First-principles data

| compound | space group | system | functional | remark | result |
|---|---|---|---|---|---|
| β-silicon nitride | - | Bi replacing Si, total magnetic moment 1 μB for q = -2 and 0 μB for q = -3 | HSE | it has rearranged away from the named sites; such energies were too low in their lab check | E_abs for electron photoemission to the conduction band from q = -3 (vertical) 2.06 eV; classical (Franck-Condon) emission energy for radiative hole capture at charge -3 3.71 eV |
| monoclinic gallium(III) oxide | - | N replacing O, 3-coordinate O site, mean O–Ga bond length 1.91 Å, spin-only moments 0 μB (charge +3) and 1 μB (charge +2), charge +3 in a higher-lying local minimum | HISS | one charge is never the lowest (negative U); a lower electronic state was found; the host also self-traps holes; such values missed their lab check | vertical absorption energy for exciting a valence band electron to the defect at charge +3 2.87 eV |
| monoclinic hafnia | P2_1/c | complex formed by a N interstitial defect and a H interstitial defect, spin magnetic moments of 0 and 1 μB in charge states +2 and +1, respectively, metastable in charge state +1 | HSE | one charge is never the lowest (negative U); such energies were too low in their lab check | E_abs for electron photoemission to the conduction band from q = +1 (vertical) 1.81 eV |
| monoclinic zirconium dioxide | - | Co replacing Zr, total magnetic moment 4 μB for q = +1 and 5 μB for q = 0 | HSE | the same atoms are lower as another defect; the spin is unsure; the host also self-traps holes; such energies were too low in their lab check | vertical absorption energy for exciting a valence band electron to the defect at charge +1 1.71 eV |
| IGZO (InGaZnO4) | P2/m | Re replacing Ga, ordered cations, spin moment of 2 μB in the +2 charge state and 3 μB in the +1 charge state | DD-r2SCAN | such values missed their lab check | E_abs for electron photoemission to the conduction band from q = +1 (vertical) 2.36 eV; classical (Franck-Condon) emission energy for radiative hole capture at charge +1 1.73 eV |
| alpha-quartz SiO2 | P3221 | interstitial C, net spin 1 μB at charge -1 and 0 μB at charge -2 | HISS | such values missed their lab check | E_abs for electron photoemission to the conduction band from q = -2 (vertical) 2.66 eV; classical (Franck-Condon) emission energy for radiative hole capture at charge -2 6.31 eV |